Simulation summary

## Si surface vacancy on C11b MoSi2(110) with Mo/Si termination, ideal cut
DFT (r2SCAN) results
remark: this method missed its lab check on pure metals' adatoms; this ideal face wouldn't be stable in equilibrium; may not be converged with the cell's size
activation energy of diffusion, formation plus migration (along [-110], stoichiometric crystal at 300 °C): 1.76 eV
activation energy of diffusion, formation plus migration (across [-110], stoichiometric crystal at 300 °C): 1.84 eV